{"formula": "CH₃F₂NOS", "sg": "No. 2", "case": "at 0.5 GPa", "xc": "PET-OMAD-S+D3(BJ) (machine-learned potential)", "lowest zone-centre optic mode frequency (negative when imaginary) [cm^-1]": 60.07}
{"formula": "Mg₂Ni₃B", "sg": "No. 212", "xc": "PBE", "lattice parameter a [Å]": 6.539}
{"formula": "BaZrHf₂O₇", "sg": "No. 5", "xc": "DSH", "theoretical bandgap [eV]": 6.2}
{"formula": "Fe₂MnNi₅", "sg": "No. 47", "xc": "SevenNet-0 (machine-learned potential)", "lowest zone-centre optic mode frequency (negative when imaginary) [cm^-1]": 113.5}
{"formula": "CoAg₃C₆N₆", "sg": "No. 162", "xc": "LDA", "directionally averaged hole effective mass (harmonic mean) [m_e]": 1.132}
{"formula": "HRhS₂", "sg": "No. 31", "xc": "r2SCAN+rVV10", "average volume per atom [Å3/atom]": 16}
{"formula": "nickel monosilicide", "sg": "No. 59", "case": "+1.12% shear strain between [001] and [010]", "xc": "HSE06", "theoretical bandgap [eV]": 0.0, "lab value": "unstrained NiSi (Pnma): band gap 0 eV (metallic, no gap)"}
{"formula": "Ni₅Cu₂", "sg": "No. 71", "xc": "r2SCAN", "crystal density [g/cm^3]": 9.275, "mean nearest-neighbor separation [Å]": 2.453, "lattice parameter a [Å]": 2.484, "cell length b [Å]": 3.487, "unit-cell edge length c [Å]": 17.39, "mean distance d_avg of the 12 nearest atoms from the Ni site [Å]": 2.475}
{"formula": "beta-gallium monoselenide", "case": "+2% uniaxial strain along [11-20]", "xc": "r2SCAN+D3(BJ)", "elastic strain energy [meV per atom]": 2.715, "σ (uniaxial, tension positive) [GPa]": 1.815}
{"formula": "SrCu₂GeSe₄", "sg": "No. 154", "xc": "r2SCAN", "crystal density [g/cm^3]": 5.192, "mean nearest-neighbor separation [Å]": 2.491, "lattice parameter a [Å]": 6.455, "unit-cell edge length c [Å]": 16.04, "mean distance d_avg of the 3 nearest atoms from the Se site [Å]": 2.410, "lab value": "SrCu2GeSe4 (orthorhombic, Ama2): density 5.279 g/cm³ (single crystal, from X-ray cell)"}
{"formula": "InSbTe2", "sg": "C2/m", "case": "at 1 GPa", "xc": "r2SCAN", "lattice parameter a [Å]": 18.55, "cell length b [Å]": 4.245, "unit-cell edge length c [Å]": 7.400, "crystal density [g/cm^3]": 5.612, "mean nearest-neighbor separation [Å]": 2.877, "shortest center-to-vertex distance in the Te coordination polyhedron [Å]": 2.843}
{"formula": "La₂GeCl₂", "sg": "No. 166", "case": "+1.6% biaxial strain in the (0001) plane", "xc": "r2SCAN+D3(BJ)", "average electron effective mass [m_e]": 0.46}